Simulation summary

According to HSE06 ΔSCF on r2SCAN geometries, an O atom (of a hydroxyl; neighbours Zn at 2.01 Å (which has 4 O), Ga at 2.15 Å (5 O), In at 2.30 Å (5 O); H at 0.993 Å; 0.99 Å from the defect) at interstitial H (charge +1; as a hydroxyl; nearest metals Zn at 2.5 Å, Ga at 2.6 Å, Zn at 2.6 Å, In at 2.6 Å and In at 2.8 Å) in low-density amorphous InGaZnO₄ (4.75 g/cm³) (remark: a learned potential made the glass; without the cell's charged background, about 0.2 eV higher per unit of positive charge) has a core-electron binding energy shift ΔCEBE of O 1s from the O mean in the defect-free film of 1.97 eV. At the r2SCAN ΔSCF on r2SCAN+rVV10 geometries level, an O atom (in C4H8O; bonded to C, and to Si of the surface; accepting an H bond from O) of reacted butanal (inserted into a surface Si-O bond) on amorphous SiO2 with 4.1 OH per nm² (coverage 0.69 per nm²) (remark: not checked against measurements; one small patch, and a learned potential made the glass; the surface is metastable, as it has a lower form; other products may be lower) shows a core-level O 1s binding-energy shift (relative to O bonded to C in gaseous butanal) of 0.25 eV, an initial-state part of the O 1s shift (relative to O bonded to C in gaseous butanal) of 1.39 eV and a final-state (screening) part of the O 1s shift (relative to O bonded to C in gaseous butanal) of -1.14 eV.